Simulation summary

HSE03 predicts that Pb₄HfZr₃S₁₂ (Pm, no. 6) (remark: doubtful: it includes the strain energy of another functional's geometry) has a ΔH_mix relative to PbZrS₃ (Pnma) and PbHfS₃ (Pnma) of 0.246 meV atom⁻¹.